DFT results

Crystal; Symmetry; System; Functional; Result
trigonal SbAuNiSn; #156; -; DFT-PBE; "density of states within about 0.2 eV of the Fermi energy 0.457 states/eV per atom; average Fermi velocity 7.064 10⁵ m/s; direction-averaged Drude plasma frequency 5.856 eV; ωp (basal plane) 6.377 eV; ωp ∥ c 4.642 eV; direction-averaged ρλ 11.54 10⁻¹⁶ Ω m²"
trigonal Re2Cr; #164; (10-10)-plane biaxial strain: +2.4%, cell clamped out of plane; DFT-PBEsol; "density of states within about 0.2 eV of the Fermi energy 1.136 states/eV per atom; strain-induced change in total energy 37.95 meV atom⁻¹; mean in-plane stress (negative in compression) 17.23 GPa"
tetragonal PtCd2Zn; #123; -; optB88-vdW; "density of states within about 0.2 eV of the Fermi energy 0.371 states/eV per atom; average Fermi velocity 9.355 10⁵ m/s"
tetragonal LaAgV2O6; #123; -; DFT-PBE; "density of states within about 0.2 eV of the Fermi energy 0.300 states/eV per atom; maximum spin magnetic moment on a single atom 0.893 μB"
hexagonal Ag7Mg; #187; at the lattice parameters of Li7Mg; DFT-r2SCAN; density of states within about 0.2 eV of the Fermi energy 0.334 states/eV per atom
Li2MgMnPd4; R-3m; -; DFT-PBEsol; "density of states within about 0.2 eV of the Fermi energy 0.250 states/eV per atom; spin polarisation in the vicinity of the Fermi level -4.02 %; maximum spin magnetic moment on a single atom 3.827 μB"
orthorhombic CoPdGeSi; #25; at the lattice parameters of CoNiGeSi; MS2; "density of states within about 0.2 eV of the Fermi energy 0.221 states/eV per atom; average Fermi velocity 5.520 10⁵ m/s; maximum spin magnetic moment on a single atom 0.600 μB"
orthorhombic PtSn4; #68; +1% biaxial strain parallel to (001); DFT-PBEsol; "density of states within about 0.2 eV of the Fermi energy 0.342 states/eV per atom; strain-induced change in total energy 1.658 meV atom⁻¹; mean in-plane stress (negative in compression) 1.226 GPa"